DFT results

| Crystal | Space group | System | Method | Remark | Result | expt. |
|---|---|---|---|---|---|---|
| Co$_3$Ni (10$\bar{1}$0) | P6$_3$/mmc | 8.5 Å thick | r2SCAN | - | density of electronic states g(E) within roughly 0.2 eV on either side of the Fermi level 0.680 states/eV per atom; spin polarisation near the Fermi level -68.65 %; largest on-site spin moment 1.985 μB | - |
| Ca$_2$AuO$_2$Br | R$\bar{3}$m | neutral Au antisite on the Br site, periodic cell with 24 atoms | GW (G0W0@PBEsol) | - | calculated widest DOS gap near the Fermi level E$_F$ 4.095 eV; calculated energy gap between occupied and unoccupied states 4.095 eV | - |
| Sc$_4$Ru$_3$Co | I4/mmm | - | SevenNet-0 (machine-learned potential) | - | single-crystal elastic constant C44 34.91 GPa; Poisson's ratio from the Hill-averaged bulk and shear moduli 0.376; longitudinal wave velocity of the polycrystalline aggregate 5.499 km/s; v$_t$ (polycrystal) 2.455 km/s; Debye temperature derived from elastic moduli 325.0 K | - |
| MnPdPtO$_6$ | P312 | - | B3PW91 | doubtful: it includes the strain energy of another functional's geometry | mixing enthalpy with respect to P$\bar{3}$1m MnPd$_2$O$_6$ and P$\bar{3}$1m MnPt$_2$O$_6$ -3.135 meV atom⁻¹ | - |
| BaAuSn (11$\bar{2}$0) | P6$_3$/mmc | 4.7 Å thick | PBEsol | - | workfunction 3.4 eV | - |
| GaAl$_2$N$_2$As | P3m1 | neutral missing As atom (site 1 of 2), pure-element reservoirs, 48-atom supercell | BEEF-vdW | doubtful: it includes the strain energy of another functional's geometry | E$_{form}$ -1.5 eV | - |
| TaW4N5 | Cm | neutral Ta-on-W antisite (site 1 of 2), 30-atom cell | r2SCAN | - | density of electronic states g(E) within roughly 0.4 eV on either side of the Fermi level 0.421 states/eV per atom | - |
| NbMo$_2$Si$_6$ | C222 | neutral Nb antisite on the Mo site, pure-element reservoirs, 36-atom supercell | MACE-MPA-0 (machine-learned potential) | - | E$_{form}$ -0.2 eV | - |
| IrAuSn$_4$ | P4/mmm | - | OFR2 | doubtful: it includes the strain energy of another functional's geometry | enthalpy of formation -0.2 eV atom⁻¹ | - |
| MnPt$_7$Si$_2$ (100) | I4/mmm | 5.9 Å thick | PBEsol | not the ground state | density of electronic states g(E) within roughly 0.2 eV on either side of the Fermi level 0.607 states/eV per atom; spin polarisation near the Fermi level 11.87 %; largest on-site spin moment 4.066 μB | - |
| SrPbTi$_2$O$_6$ | C2/m | neutral missing Ti atom (site 2 of 2), periodic cell with 40 atoms | HISS | - | calculated widest DOS gap near the Fermi level E$_F$ 3.203 eV; calculated energy gap between occupied and unoccupied states 3.203 eV | Pb0.5Sr0.5TiO3 (alloy): optical gap 3.55 eV (film) |
| L12 TaRh$_3$ | Pm$\bar{3}$m | Ru incorporated on the Ta sublattice, 1-in-8 replacement | r2SCAN | - | a-axis length 3.857 Å; avg. dopant–NN distance (12 neighbors) 2.700 Å; relative change in mean atomic volume -0.523 % | - |